Crystal & System & Method & Remark & Result \\
\hline
Langmuir–Hinshelwood step BH3* + Br* → BH2* + HBr* on the (110) surface of Mo precovered with 6.2 Br per nm² & 1.12 nm² cell & RPBE//rev-vdW-DF2 & not checked against measurements & ΔE_r (each adsorbed species calculated separately) 1.80 eV \\
amorphous Al2O3 film surface with an areal OH density of 7.2/nm² & reaction O-[C4H12NSi]* + MoCp2H2 → O-MoH(C5H5)2* + [C4H12NSi]H (MoCp2H2 = bis(cyclopentadienyl)dihydridomolybdenum) at a full inhibitor layer of bis(dimethylamino)dimethylsilane (bound by SiMe2(NMe2)2 + H* → SiC4H12N* + C2H7N; 1.8 per nm²), 1.11 nm² cell & HSE06-D3(BJ)//r2SCAN+rVV10 & not checked against measurements; one patch of a glass that a learned potential made; the separated products may be too high; the slab has a lower form & energy of the separated products relative to the separated reactants 2.14 eV \\
amorphous SiN:H network in which H makes up 20% of the atoms (Si44N62H26 cell) & reaction Si-N + CH3OH → Si-OCH3 + H-N of one molecule with one Si-N bond, at one 1.76 Å bond picked as typical, with the attacked Si bonded to 4 N, and the leaving N to 1 H and 2 Si at angles of 103° and 121° to the bond & r2SCAN on r2SCAN+rVV10 geometries & the same calculation in r2SCAN+rVV10 missed its lab check on reaction energies; the glass is a bond-switching model; the attacked bond doesn't fully break & reaction energy relative to the gas-phase molecule and the pristine glass (negative = exothermic) 2.31 eV \\
clean ruthenium (0001) surface & reaction Ru(cymene)(chd) → C16H21Ru* + H* (by C-H scission; Ru(cymene)(chd) = (1,3-cyclohexadiene)(p-cymene)ruthenium), 1.01 nm² cell & optB88-vdW//r2SCAN+rVV10 & not checked against measurements & final-state energy with products adsorbed, relative to reactants at infinite separation -2.75 eV \\
CH3CHCH2* → CH3CHCH* + H* step on the Si-terminated IrSi(011) slab (axes b < a < c) & - & optB88-vdW//rev-vdW-DF2 & not checked against measurements & ΔE_r (each adsorbed species calculated separately) 0.32 eV \\
Si0.5Ge0.5(100)-(2×1), with one F on each dimer atom & etch step (*Ge)2SiF2 + H(g) → (*Ge)SiHF2 + *Ge• (H• breaking the Si-Ge back bond, from the Si side; once the site has reacted with 1 F2), at a site where one Si atom starts bonded to F at 1.58, F at 1.59, Ge at 2.37, Ge at 2.37 Å, 1.22 nm² cell & r2SCAN+rVV10 & not checked against measurements; its electronic state is in doubt; one random arrangement of the alloy & product energy with respect to the separated reactants -1.47 eV; E_rxn at the lowest-energy site found, separated reactants → product -1.54 eV \\
elementary step RuCl2(CO)3* + AlH2* → RuCl(CO)3* + AlH2Cl* on Al-terminated RuAl(100) & - & optB88-vdW//rev-vdW-DF2 & this method puts whole depositions too far uphill & ΔE_r (each adsorbed species calculated separately) -0.84 eV \\
surface-hydroxylated (-111)-oriented monoclinic HfO2 carrying 2.3 terminally bound and 2.3 bridged OH per nm² & reaction O-H* + SiMe3(NMe2) → O-SiMe3* + HNMe2 (SiMe3(NMe2) = (dimethylamino)trimethylsilane), 1.31 nm² cell & r2SCAN+rVV10 & not checked against measurements; the reference surface relaxed to a lower form & final-state energy with products adsorbed, relative to reactants at infinite separation -1.46 eV; energy of the separated products relative to the separated reactants -1.08 eV; desorption energy E_des of the gas-phase product 0.38 eV \\